DFT results

According to DFT-r2SCAN, Y$_{2}$CrN (space group No. 166) (+1.5% biaxial strain in the (0001) plane) has an atomic volume of 20.9 Å3/atom.